According to r²SCAN, the (010) face of Ga3Ni5 (Cmmm, #65) (half a plane of Ni termination above Ga) has a work function of 4.27 eV. At the r2SCAN+rVV10 level, the (10-10) face of FeTb6Sb2 (P-62m, #189) (Tb termination above Sb) shows a work function of 3.16 eV. At the r²SCAN level, the (001) face of Zn3Ca5 (I4/mcm, #140) (half a plane of Zn termination above 2 Ca) shows a work function of 3.18 eV. At the r²SCAN level, the (110) face of Mg24Er5 (I-43m, #217) (2 Mg termination above ErMg2) shows a work function of 3.49 eV. At the r²SCAN level, the (001) face of Zr3S (Cmcm, #63) (half a plane of ZrS termination above Zr) shows a work function of 3.92 eV. At the r²SCAN level, the (110) surface of PrPt (Cmcm) (ending in Pr over Pt) shows a work function of 2.24 eV. According to r²SCAN, the (110) face of RuV8 (I4/mmm, #139) (V2Ru termination above 3 V) has a work function of 4.62 eV. According to r²SCAN, the (10-10) face of 4H-RhBaO3 (P63/mmc, #194) (Ba2O2 termination above 2 O) has a work function of 2.96 eV. At the r²SCAN level, the (110) surface of Sr2CaAg2 (P4/mbm) (ending in 2 Ca over Sr) shows a work function of 2.65 eV. According to r2SCAN+rVV10, the (001) face of GeVTe3 (P-1, #2) (3 Te termination above Ge) has a work function of 5.28 eV. According to r2SCAN+rVV10, the (10-11) face of SnBi2SrS6 (R3, #146) (half a plane of S termination above Sn) has a work function of 5.87 eV. At the r²SCAN level, the (001) face of Hf5Si4 (P41212, #92) (Hf termination above Hf and Si) shows a work function of 3.35 eV. According to r²SCAN, the (100) face of In5YSr4 (P4/mmm, #123) (5 In termination above Sr4Y) has a work function of 3.99 eV. According to r²SCAN, the (001) face of AlZn3Ni2La2 (Cm, #8) (half a plane of Zn termination above Zn and LaNi) has a work function of 3.91 eV. According to r²SCAN, the (100) face of GaCo7 (Fm-3m, #225) (Co3Ga termination above 4 Co) has a work function of 4.33 eV. According to r²SCAN, the (10-11) face of Pt7CaBa2B2 (R-3m, #166) (half a plane of Pt termination above Ba) has a work function of 2.65 eV. According to r²SCAN, the (10-12) face of V2SnO6 (P-31m, #162) (O termination above half a plane of Sn and O) has a work function of 5.15 eV. According to r²SCAN, the (101) surface of RhAsO4 (I41md) (ending in As over O) has a work function of 5.15 eV. At the r²SCAN level, the (100) surface of half-Heusler MnIrSb (F-43m) (ending in MnSb over Ir) shows a work function of 4.16 eV. According to r²SCAN, the (0001) face of Cu2Co3Ho (P6/mmm, #191) (HoCu2 termination above 3 Co) has a work function of 4.27 eV. According to r²SCAN, the (100) surface of EuPd2Sb2 (P4/nmm) (ending in EuPd2Sb2 over EuPd2Sb2) has a work function of 4.15 eV. At the r²SCAN level, the (10-11) face of Hf3Y5N8 (R-3m, #166) (half a plane of Y2Hf2 termination above 4 N) shows a work function of 3.72 eV. At the r²SCAN level, the (101) face of Pd7MnP2 (I4/mmm, #139) (half a plane of Pd termination above Mn) shows a work function of 4.28 eV. According to r²SCAN, the (001) face of Zr2Sc (Cmcm, #63) (Zr2Sc termination above Zr2Sc) has a work function of 4.07 eV. According to r²SCAN, the (130) face of long-period superstructure ε-SnCu3 (Cu (out of Cu2Sn2) termination above CuSn (out of SnCu3), half a plane of Cu, half a plane of Cu2Sn2, Cu2Sn (out of SnCu3) and 4 Cu) has a work function of 4.45 eV. According to r²SCAN, the (001) face of Ni2ThB2C (I4/mmm, #139) (B termination above 2 Ni) has a work function of 5.50 eV. At the r²SCAN level, the (001) face of Au2Mn (I4/mmm, #139) (Au termination above Mn) shows a work function of 4.70 eV. According to r²SCAN, the (10-10) face of ε-Co3N (Co2N termination above 2 Co) has a work function of 4.42 eV. According to r²SCAN, the (111) surface of C15 CaAl2 (Fd-3m) (ending in half a plane of Ca over Al) has a work function of 3.17 eV. At the r²SCAN level, the (001) face of Pt2CaSi2 (P4/nmm, #129) (half a plane of Ca termination above Si) shows a work function of 2.08 eV. At the r²SCAN level, the (001) face of ZrAl3-type Pd3Mg (2 Pd termination above MgPd) shows a work function of 4.99 eV. According to r²SCAN, the (110) face of Fe3B2 (P4/mbm, #127) (B termination above Fe2B2) has a work function of 5.27 eV.